First-principles data

formula, space group, functional, remark, result
Na2PbCl6 (sodium hexachloroplumbate), No. 164, optB86b-vdW, doubtful: it relaxed to a cell whose proportions differ from the given one's by over 8%, reciprocal of the direction-averaged inverse hole effective mass 1.563 m_e
SnMgSe3, No. 148, DFT (r2SCAN), -, reciprocal of the direction-averaged inverse hole effective mass 0.651 m_e
TiBaLi2O4, No. 121, DFT (r2SCAN), -, reciprocal of the direction-averaged inverse hole effective mass 1.351 m_e
IrAgRb2Cl6, No. 87, DFT (r2SCAN), doubtful, reciprocal of the direction-averaged inverse hole effective mass 2.437 m_e
Al2GaIn2P5, No. 119, vdW-DF-cx, -, reciprocal of the direction-averaged inverse hole effective mass 0.246 m_e
Ag2SrGeS3Se, No. 1, DFT (r2SCAN), -, reciprocal of the direction-averaged inverse hole effective mass 0.416 m_e; Hill shear modulus 16.88 GPa; Hill-averaged Young's modulus 44.95 GPa; isotropic Poisson ratio (VRH) 0.332; isotropic aggregate VP 3.704 km/s; shear sound speed (polycrystalline) 1.858 km/s
KNa2Ag3SbP, R3m, DFT (PBEsol), -, reciprocal of the direction-averaged inverse hole effective mass 0.225 m_e
TiGeO4, No. 119, DFT (r2SCAN), -, reciprocal of the direction-averaged inverse hole effective mass 1.936 m_e
Sb3InSe2S2Te2, Cm, r2SCAN+D3(BJ), -, reciprocal of the direction-averaged inverse hole effective mass 0.283 m_e
AgAl2Te3I, Cm, DFT (r2SCAN), doubtful, reciprocal of the direction-averaged inverse hole effective mass 0.648 m_e
MgGeN2, P3m1, DFT (PBEsol), doubtful: the gap is so narrow that the bands may be inverted, reciprocal of the direction-averaged inverse hole effective mass 0.343 m_e
HgCd3SSe2Te, No. 8, hybrid DFT (HSE06), -, reciprocal of the direction-averaged inverse hole effective mass 0.236 m_e; alloy formation enthalpy from the I-42m parent compounds Cd4SSe2Te and Hg4SSe2Te 1.189 meV per atom
Al2SeSCl2, No. 2, rMS-RPBEl, -, reciprocal of the direction-averaged inverse hole effective mass 1.915 m_e
GaCd2CuTe4, No. 82, DFT (LDA), -, reciprocal of the direction-averaged inverse hole effective mass 0.096 m_e; Hill shear modulus 20.65 GPa; Hill-averaged Young's modulus 54.70 GPa; C11 70.11 GPa; C12 43.42 GPa
MgHg2Zn3Te6, P3m1, DFT (PBEsol), -, reciprocal of the direction-averaged inverse hole effective mass 0.119 m_e; Hill shear modulus 16.58 GPa; Hill-averaged Young's modulus 44.16 GPa; C11 66.38 GPa; C12 34.03 GPa
LaKSe2, No. 164, DFT (r2SCAN), -, reciprocal of the direction-averaged inverse hole effective mass 0.691 m_e
Bi2Au2K3Cs, No. 6, DFT (r2SCAN), doubtful, reciprocal of the direction-averaged inverse hole effective mass 1.927 m_e
LaRbSSe, No. 160, DFT (PBEsol), -, reciprocal of the direction-averaged inverse hole effective mass 0.701 m_e; Hill shear modulus 21.39 GPa; Hill-averaged Young's modulus 53.94 GPa; C11 73.36 GPa; C12 22.99 GPa
RhLiAgNaH6, No. 156, DFT (r2SCAN), -, reciprocal of the direction-averaged inverse hole effective mass 0.792 m_e; Γ-point frequency of the computational cell's topmost phonon branch 1911 cm^-1
ZnSn2Mg3O6, No. 6, mTASK, -, reciprocal of the direction-averaged inverse hole effective mass 1.926 m_e
Sn3N4 (tin nitride), No. 62, r2SCAN+SOC, doubtful, reciprocal of the direction-averaged inverse hole effective mass 1.084 m_e
CoIr3Sb4Se4, R3, r2SCAN+rVV10, -, reciprocal of the direction-averaged inverse hole effective mass 0.393 m_e
Pd2Rb3CsTe4, No. 5, DFT (r2SCAN), -, reciprocal of the direction-averaged inverse hole effective mass 0.631 m_e; Γ-point frequency of the computational cell's topmost phonon branch 190.3 cm^-1; alloy formation enthalpy from the Immm parent compounds Cs2PdTe2 and Rb2PdTe2 3.623 meV per atom
GaB2P3, No. 156, HLE16, -, reciprocal of the direction-averaged inverse hole effective mass 0.338 m_e